Calculated properties

crystal, symmetry, case, method, remark, result
α-quartz SiO2, -, "H_i–F_O center, charge +1, spin 1/2, about C1 symmetry, nucleus: O with 2 Si at 1.59 to 1.64 Å, 2.34 Å from the atom with the most spin", r²SCAN on HSE06 geometries, this charge is never the stable one, ¹⁷O C_Q -4.99 MHz; local spin population from Voronoi analysis 0.056 electrons
anatase (TiO2), -, "Al_Ti, charge +1, spin 1, about Cs symmetry, nucleus: O with 3 Ti at 1.91 to 2.00 Å, 2.73 Å from the atom with the most spin, mean of 2 alike", DFT-HSE06, "a lower, rearranged state exists; the sign means little, as η is near 1", ¹⁷O C_Q -1.12 MHz; quadrupole asymmetry parameter 0.97
InGaZnO4, "P2/m, No. 10", "V_In–N_O center, Ga and Zn ordered in rows, charge 0, spin 1, on the In site with 6 O at a mean 2.19 Å and the O site with 1 Ga and 3 In at a mean 2.15 Å, about C1 symmetry, nucleus: O with 2 Ga at 1.87 to 2.19 Å and 2 Zn at 1.95 to 1.97 Å, 3.06 Å from the atom with the most spin", PBEsol on HSE06 geometries, "the sign means little, as η is near 1", ¹⁷O C_Q 2.50 MHz
m-HfO2, -, "N_O–C_O center, charge 0, spin 1/2, on the O site with 4 Hf at a mean 2.20 Å and the O site with 3 Hf at a mean 2.08 Å, about C1 symmetry, nucleus: O with 3 Hf at 2.02 to 2.14 Å, 2.92 Å from the atom with the most spin", DD-PBE0 on HSE06 geometries, "this charge is never the stable one; the sign means little, as η is near 1", ¹⁷O C_Q -0.56 MHz
ordered Hf0.5Zr0.5O2, "Pc, No. 7", "Cu_Hf, polar orthorhombic phase, Hf and Zr in alternate (001) planes, charge -2, spin 1/2, about C1 symmetry, nucleus: O with 2 Zr at 1.95 to 2.05 Å and 1 Cu at 2.21 Å, 2.21 Å from the atom with the most spin", PBEsol on HSE06 geometries, "the sign means little, as η is near 1", ¹⁷O C_Q 1.00 MHz
ZnO, -, "V_Zn–Mg_Zn center, charge -1, spin 1/2, about Cs symmetry, nucleus: O with 3 Zn at 2.00 to 2.01 Å, with the most spin", r²SCAN on HSE06 geometries, -, ¹⁷O C_Q -5.85 MHz; local spin population from Voronoi analysis 0.523 electrons
α-Al2O3, "R-3c, No. 167", "N_O–N_O center, charge +1, spin 1/2, about C1 symmetry, nucleus: O with 4 Al at 1.83 to 2.03 Å, 2.87 Å from the atom with the most spin", r²SCAN on HSE06 geometries, -, ¹⁷O C_Q 2.18 MHz; local spin population from Voronoi analysis 0.018 electrons
HfSiO4, "I41/amd, No. 141", "Si_Hf, charge +2, spin 1, about C1 symmetry, nucleus: O with 1 Si at 1.64 Å and 2 Hf at 2.15 to 2.23 Å, 4.46 Å from the atom with the most spin", r²SCAN on HSE06 geometries, "a lower, rearranged state exists; the sign means little, as η is near 1", ¹⁷O C_Q 1.92 MHz
monoclinic ZrO2, "P21/c, No. 14", "N_O, charge 0, spin 1/2, on the O site with 3 Zr at a mean 2.09 Å, about C1 symmetry, nucleus: O with 3 Zr at 2.04 to 2.17 Å, 2.79 Å from the atom with the most spin", DD-PBE0 on HSE06 geometries, "this charge is never the stable one; the sign means little, as η is near 1", ¹⁷O C_Q -0.82 MHz
zircon-type ZrSiO4, -, "V_O, charge -1, spin 1/2, about Cs symmetry, nucleus: O with 1 Si at 1.63 Å and 2 Zr at 2.14 to 2.26 Å, 3.98 Å from the atom with the most spin, mean of 2 alike", DD-PBE0 on HSE06 geometries, "the sign means little, as η is near 1", ¹⁷O C_Q -2.70 MHz
beta-Ga2O3, "C2/m, No. 12", "Fe_Ga, charge 0, spin 5/2, on the Ga site with 6 O at a mean 2.00 Å, about Cs symmetry, nucleus: O with 3 Ga at 1.86 to 2.07 Å and 1 Fe at 2.05 Å, 2.05 Å from the atom with the most spin", r²SCAN on HSE06 geometries, -, ¹⁷O C_Q -2.62 MHz; local spin population from Voronoi analysis 0.096 electrons
tetragonal SrTiO3, "I4/mcm, No. 140", "H_i–V_Sr center, charge 0, spin 1/2, about C1 symmetry, nucleus: O with 2 Ti at 1.88 to 1.98 Å and 3 Sr at 2.61 to 2.78 Å, 2.77 Å from the atom with the most spin", DFT-HSE06, "this charge is never the stable one; some of the distortion may be the host's own; the sign means little, as η is near 1", ¹⁷O C_Q -1.23 MHz; quadrupole asymmetry parameter 0.91